hydroxylated monoclinic HfO2(-111), with 2.3 terminal OH and 2.3 bridging OH per nm², surface Hf atom (bonded to 6 O, and to Br of the adsorbate; 1.8 Å below the adsorbate-free surface's top heavy atom) beside the adsorbed product of the step O-H* + O-HfBr3* → (O)2HfBr2* + HBr (earlier: HfBr4 binds at O-H and loses Br as HBr), coverage 0.76 per nm² by r2SCAN+rVV10 (remark: the product may have lower forms) → minimum Hf–O bond length 2.03 angstrom, Hf-O bond length (max) 2.27 angstrom, substrate–adsorbate bond distance d(Hf–Br) 2.93 angstrom